Formula & Space group & Theory & Remark & Energy of mixing ΔE_mix (reference states: FeCo3Ga4 and FeRu3Ga4, both in space group P4/mmm) [meV per atom] \\
\hline
FeCoRu2Ga4 intermetallic & I4mm & r2SCAN+rVV10 & doubtful: it includes the strain energy of another functional's geometry & 7.865 \\
Fe2Co5RuGa8 intermetallic & I4/mmm & BEEF-vdW & doubtful: it includes the strain energy of another functional's geometry & 3.396 \\